First-principles data

Formula & Symmetry & Case & Functional & Remark & Result \\
\hline
extra rhodium atom in amorphous SiOₓ where x = 1.75 & - & +1 charge state, average over supercells & r2SCAN & not checked against measurements; the glass is a bond-switching model; an electronic state is unsure & diffusion barrier for 10 Å of travel starting at the global-minimum site 2.99 eV \\
short-circuited VN(111)/Al$_{0.86}$B$_{0.14}$N(0001)/VN(111) capacitor with a wurtzite film and N-terminated electrodes & - & film 8 cation layers thick, zigzag-chain ordering of the rarer cation, NaCl-type VN coherently strained to the film, monodomain, layers numbered from the interface at the tail of P & r2SCAN+rVV10 & not checked against measurements; an electrode reconstructed; an interface reacted & mean cation Bader charge q$_{Bader}$ in cation plane 1 2.37 e; mean cation Bader charge q$_{Bader}$ in cation plane 2 2.37 e; mean cation Bader charge q$_{Bader}$ in cation plane 3 2.37 e; mean cation Bader charge q$_{Bader}$ in cation plane 4 2.37 e; mean cation Bader charge q$_{Bader}$ in cation plane 5 2.37 e; mean cation Bader charge q$_{Bader}$ in cation plane 6 2.37 e \\
initially clean Au(100) after adsorption of 8.9 S atoms per nm² & - & reaction S(g) → S(surface), in-plane supercell area: 1.34 nm2 & rev-vdW-DF2//r2SCAN+rVV10 & r2SCAN+rVV10 missed its lab check; a rebuilt layer, which a real surface needn't reach & cumulative average reaction energy up to this coverage, starting from zero -3.46 eV \\
amorphous Si$_{40}$O$_{70}$ (SiOₓ, x = 1.75) & - & reaction Si-Si + HBr → Si-Br + H-Si of one molecule with one Si-Si bond, encounter complex, one 2.38 Å Si–Si bond taken as typical, attacked Si bonded to 3 O and 1 Si, leaving Si to 3 O and 1 Si angled at 107°, 108°, 118° from the bond & r2SCAN+rVV10 & the glass is a bond-switching model & QTAIM charge of the attacked Si center 2.39 e; AIM charge on the departing silicon atom 2.53 e; net atomic charge of the molecule's Br from Bader analysis -0.25 e; Bader charge q(H) of the transferred atom 0.26 e \\
α-Al2O3 & R-3c & interstitial Ta, charge 0, spin 1/2, about C1 symmetry, nucleus: O with 4 Al at 1.85 to 2.09 Å, 3.16 Å from the atom with the most spin & r2SCAN on HSE06 geometries & - & nuclear quadrupole coupling constant of ¹⁷O 2.54 MHz; site spin magnetisation (Voronoi-cell integration) 0.030 electrons \\
amorphous MgSiO3 & - & reaction Mg-O + HCl → Mg-Cl + H-O of one molecule with one Mg-O bond, at one 2.1 Å bond picked as typical, with the attacked Mg bonded to 5 O, and the leaving O to 1 Si and 3 Mg at angles of 89°, 94° and 141° to the bond & rev-vdW-DF2 on r2SCAN+rVV10 geometries & the same calculation in r2SCAN+rVV10 missed its lab check on reaction energies; a learned potential made the glass; other bonds change too; the search is unsure in glasses with a metal; the molecule falls apart with no barrier; includes a settling of the glass itself & E(product) − E(empty glass) − E(free molecule) 0.08 eV \\
dissociation of adsorbed Al(C$_2$H$_5$)$_3$ into adsorbed Al(C$_2$H$_5$)$_2$ and C$_2$H$_5$ on Al-terminated Al$_3$Ta(110) with 17.9 preadsorbed Ta atoms per nm² & - & periodic surface cell of 1.4 square nanometres & r2SCAN+rVV10//rev-vdW-DF2 & the same calculation in rev-vdW-DF2 missed its lab check on clean surfaces' barriers; an adsorbed state may be short-lived; it may split as it lands; no saddle, as the path falls straight to the products & forward barrier on the proposed reaction coordinate, measured from the adsorbed reactant 0.06 eV \\
LaF$_3$(0001) & - & ligand transfer F* + Al(NMe2)3 → NMe2* + AlF(NMe2)2, which hands NMe2 to a top La atom (originally bonded to 9 F), in-plane supercell area: 1.33 nm2 & ωB97M-V//r2SCAN+rVV10 & not checked against measurements & ΔE$_{ads}$ before reaction (negative if bound) -2.22 eV; overall reaction energy, separated reactants to separated products 0.65 eV; energy of the adsorbed products relative to the separated reactants, before desorption -0.34 eV; E$_{des}$ of the gaseous product 1.00 eV \\
gaseous SnMe(OMe) & - & name: methoxo(methyl)tin & binary-encounter-Bethe (BEB) theory on Hartree-Fock orbitals with an ωB97M-V threshold & this method missed its lab check & peak electron-impact total ionization cross section (TICS) 11.5 Å² \\
clean (111) surface of copper & - & C atom (bonded to H, 2 C and Sc; one of 10 alike) of intact adsorbed ScCp3, adsorption density 1.14 nm⁻² & r2SCAN on r2SCAN+rVV10 geometries & partly dissociated, with a bond stretched by over 18% & ground-state QTAIM charge of C -0.25 e; max–min spread in initial-state C 1s chemical shifts among like atoms 0.16 eV \\
cubic BAs & F-43m & S on As's site, neutral, 1 unpaired electron & HSE06 (partly with r2SCAN force constants) + T-matrix and Boltzmann transport & the same calculation in r2SCAN missed its lab check; leaves out scattering by the defect's spin or reorientation; from a small supercell, whose images affect the defect strongly; the force constants are rough & defect concentration at which κ$_{latt}$(300 K) is 10% below its defect-free value 6.4e+17 cm^-3; defect concentration at which κ$_{latt}$(300 K) is 50% below its defect-free value 6.4e+18 cm^-3 \\
monoclinic HfO$_2$ & P2$_1$/c, monoclinic & niobium dopant on a hafnium site neighboring a lanthanum dopant on a hafnium site (Nb$_{\mathrm{Hf}}$–La$_{\mathrm{Hf}}$), charge +1, spin 1/2, about C1 symmetry, nucleus: Hf with 7 O at 2.02 to 2.50 Å, 2.5 Å from the atom with the most spin & HSE06 & the isotropic part lacks core polarization & principal component of A(¹⁷⁷Hf) with the smallest absolute value -20.4 MHz; intermediate-magnitude principal value of the ¹⁷⁷Hf hyperfine tensor -21.2 MHz; ¹⁷⁷Hf A-tensor eigenvalue of largest magnitude -23.6 MHz \\
Mn at the Ir/TiN coincidence phase boundary with (111) planes facing each other and N-terminated TiN & - & areal solute density 1/1.02 nm⁻², commensurate 16:13 surface cells, θ = 13.9°, ε(TiN) = 0.8%, 0.8% & RPBE & the same calculation in r2SCAN missed its lab check; an idealized interface, with no sites tried inside the TiN & Rice-Wang change in cleavage work per impurity atom (negative when embrittling), impurity left on the TiN side of the cleaved interface 0.53 eV \\
bare Mo(110) & - & surface Mo atom (bonded to 10 Mo, and to Mo of the adsorbate; 0.1 Å above the adsorbate-free surface's top heavy atom) beside intact adsorbed Mo(C6H6)2, coverage 0.89 per nm² & r2SCAN on r2SCAN+rVV10 geometries & partly dissociated, with a bond stretched by over 18% & ground-state QTAIM charge of Mo 0.08 e; net Bader charge of the core-ionized molybdenum atom, core-hole charge included -0.38 e \\
tetragonal TiSrO$_3$ & - & rhodium dopant on a titanium site (Rh$_{\mathrm{Ti}}$), μ$_{tot}$(q = +1) = 2 μB, μ$_{tot}$(q = 0) = 1 μB & DD-r2SCAN + one-dimensional multiphonon theory with HSE06 coupling & depends on the cell's size; may include a distortion of the host itself; from an extrapolated curve; near or past the s-wave limit, so it only shows fast capture; such values missed their lab check badly, and real capture can be far faster & direct multiphonon hole capture cross-section at 300 K, charge state 0 1.3e-14 cm² \\
the reaction cyclo[C(CH3)(O)CHCCHCH]* → cyclo[C(CH3)(O)CHCCCH]* + H* on Rh(100) & - & - & r2SCAN+rVV10//rev-vdW-DF2 & not checked against measurements & reaction energy with each species adsorbed separately 0.07 eV \\